According to r2SCAN+rVV10, cubic Ag3GaBr4 (Pm-3m) has a computed band gap of 0.00 eV.

According to r2SCAN+D4, orthorhombic LuHgSeI (Cmcm) has a formation energy of -1.36 eV per atom.

At the r2SCAN+rVV10 with independent particles and r2SCAN+rVV10's gap, where absorption reaches 1 per μm level, trigonal CsZn2AsH2 (P-3m1) (remark: by direct transitions alone, 0.25 eV above the indirect gap) shows an absorption onset (α = 1 μm⁻¹) of 1.49 eV.

At the r²SCAN level, trigonal LiCaCu2P2 (P-3m1) shows a V/N of 15.3 Å³/atom.

At the PBE level, tetragonal TaVH3 (P4/nmm) (compare: mixture) shows a PBE-optimized volume of 7.96 Å³/atom and a ΔEf (PBE) of -0.183 eV per atom.

At the r2SCAN+rVV10 level, monoclinic LuAgTe2 (Cc) shows a formation energy of -0.93 eV per atom.

According to r²SCAN, kesterite Ag2ZnGeS4 (I-4) has an electron density-of-states effective mass of 0.19 m_e, an electron effective mass in the lightest direction of 0.19 m_e, a maximum directional electron effective mass of 0.20 m_e, an energy of the next band above the CBM at the same k-point, relative to the CBM of 1.57 eV, a valence-band DOS effective mass of 1.56 m_e and a lowest hole effective mass in any crystal direction of 0.90 m_e.

At the HSE06+D3 level, cubic (NH4)2PdCl6 (Fm-3m) shows a computed band gap of 2.25 eV.

At the r2SCAN+rVV10 level, orthorhombic WO2F2·H2O (Pmn2_1) shows a density of 4.55 g/cm³, a decomposition energy (negative if stable) of 32 meV/atom and a cohesive energy of 4.95 eV per atom.

According to r2SCAN, from the Fermi surface, hexagonal RbFeH3 (P6_3/mmc) has a directionally averaged Drude plasma energy of 2.90 eV.

At the r2SCAN+rVV10 level, tetragonal K2TlCl3 (P4/mmm) shows a V/N of 26.5 Å³/atom.

According to r2SCAN+rVV10, rock-salt PbTe (Fm-3m) has a shear elastic modulus of 28 GPa and a Young's modulus of 69 GPa. In experiments on PbTe (Fm-3m), the shear modulus is 21.1 GPa (300 K, ultrasonic pulse-echo) and the Young's modulus is 56.9 GPa.

At the HSE06 level, tetragonal KTlCl2 (P4/mmm) shows a computed minimum direct band gap of 3.38 eV.

At the the learned potential PET-MAD, at its own relaxed structure and not DFT's level, orthorhombic LiBi (Cmcm) shows a volume V after geometry optimisation with a machine-learned force field of 24.72 Å³/atom, a MLFF-predicted E_form after MLFF relaxation of -0.371 eV per atom and a formation energy with respect to competing phases, with relaxations and energies from the same ML interatomic potential of 61 meV/atom.

According to r²SCAN, orthorhombic AgZn5 (Cmmm) has a magnetization M of 0.00 μB per atom.

At the r2SCAN+rVV10, for the best-conducting or the mean polarisation level, tetragonal BaCu2Sb2 (P4/nmm) (remark: above a zero of ε1 at 1.72 eV that is too damped to count) shows a lowest plasmon excitation energy (polarization-averaged or polarized along the best-conducting direction) of 12.39 eV.